Simulation summary

According to DFT (PBEsol), V10FeCo [No. 139] has a cell volume per atom of 12.3 Å^3/atom.

At the DFT (r2SCAN) level, metacinnabar (HgS) shows a crystal density of 7.380 g/cm³, an average nearest-neighbor distance of 2.571 Å, a unit-cell parameter a of 5.938 Å and a minimum Hg–neighbor distance d_min of 2.571 Å. As measured, it has a density of 7.73 g/cm³ (cubic, black, 293 K) and a = 5.852 Å (sphalerite, 298 K).

At the DFT (PBEsol) level, AuCd2InS4 [No. 121] shows a formation energy of -0.45 eV per atom.

According to DFT (r2SCAN), Ti3Pt4Bi4 [I-42m] has a harmonic mean of the directional hole effective masses of 0.582 m₀.